{"compound": "ScCrB2O6", "space_group": "#148", "method": "r2SCAN", "ΔE_f [eV atom⁻¹]": -2.90}